Calculations on AgLaSn (I4/mmm, tetragonal) with MS-PBEl (remark: doubtful: the average over energy may be far from the value at the Fermi level itself, and can even change the other way) yield a density of states within about 0.2 eV of the Fermi energy of 1.016 states/eV per atom.
Calculations on BaGe2Sn3 (P6/mmm) with optB88-vdW yield a density of states within about 0.2 eV of the Fermi energy of 0.472 states/eV per atom.
With rMS-RPBEl, we obtain for SrAlGa4 (P6/mmm) (remark: doubtful) a density of states within about 0.2 eV of the Fermi energy of 0.381 states/eV per atom.
Calculations on PdSnTi<sub>6</sub> (Pm-3, cubic) with SCAN+rVV10 yield a density of states within about 0.2 eV of the Fermi energy of 1.019 states/eV per atom.